DFT results

Task: estimate the GGA-PBEsol result for Ta2In3 (P4/m).
Answer: density of states within about 0.2 eV of the Fermi level 0.565 states/eV per atom, shear modulus (Hill average) 46.05 GPa, Young's modulus (Hill average) 123.3 GPa, elastic constant C11 192.0 GPa, elastic constant C12 100.6 GPa and elastic constant C13 96.69 GPa

Task: estimate the PBE+D3(BJ) result for Cu2Al3 (Immm) (+1.6% uniaxial strain along [100]).
Answer: density of states within about 0.2 eV of the Fermi level 0.349 states/eV per atom

Q: What does GGA-PBE give for Ni3Cu5 (Cm) (+2.25% biaxial strain in the (001) plane) (remark: doubtful)?
A: The density of states within about 0.2 eV of the Fermi level is 0.782 states/eV per atom.

Q: What does GGA-PBE give for tetragonal ZnCuO2 (P-4m2)?
A: The density of states within about 0.2 eV of the Fermi level is 0.614 states/eV per atom, the mean Fermi velocity is 1.913 10⁵ m/s, the spin polarisation near the Fermi level is -48.43 %, the shear modulus (Hill average) is 28.69 GPa, the Young's modulus (Hill average) is 80.06 GPa and the elastic constant C11 is 179.7 GPa.

Task: estimate the GFN1-xTB (tight binding) result for AlB3As4 (Pmm2) (at 1 GPa).
Answer: density of states within about 0.2 eV of the Fermi level 0.145 states/eV per atom

Q: What does GGA-PBE give for trigonal VZrN2 (P-3m1) (-1.5% biaxial strain parallel to (0001))?
A: The density of states within about 0.2 eV of the Fermi level is 0.661 states/eV per atom and the mean Fermi velocity is 3.313 10⁵ m/s.

Task: estimate the r2SCAN+rVV10 result for hexagonal ScInAsI (P-6m2) (at 1 GPa).
Answer: density of states within about 0.2 eV of the Fermi level 0.505 states/eV per atom

Task: estimate the GGA-PBE result for tetragonal GaSbAs2 (P-4m2) (at the lattice parameters of GaAlAs2).
Answer: density of states within about 0.2 eV of the Fermi level 0.554 states/eV per atom and mean Fermi velocity 6.103 10⁵ m/s

Q: What does LDA (VWN) give for IrCo2Ag (P4/mmm)?
A: The density of states within about 0.2 eV of the Fermi level is 1.450 states/eV per atom, the mean Fermi velocity is 2.693 10⁵ m/s, the spin polarisation near the Fermi level is -59.65 % and the largest spin moment on one atom is 1.834 μB.

Q: What does AM05 give for cubic ordered Sr0.5Ba0.5RuO3 (Fm-3m) (-4.5% biaxial strain parallel to (001))?
A: The density of states within about 0.2 eV of the Fermi level is 0.719 states/eV per atom and the largest spin moment on one atom is 0.000 μB.

Task: estimate the GFN1-xTB (tight binding) result for Si2CGe (Cm) (-1.2% biaxial strain in the (010) plane).
Answer: density of states within about 0.2 eV of the Fermi level 0.043 states/eV per atom, energy relative to the unstrained cell 3.965 meV/atom and mean in-plane stress, positive in tension -3.328 GPa

Task: estimate the GGA-PBEsol result for orthorhombic VNb (Cmmm).
Answer: density of states within about 0.2 eV of the Fermi level 1.504 states/eV per atom and mean Fermi velocity 4.193 10⁵ m/s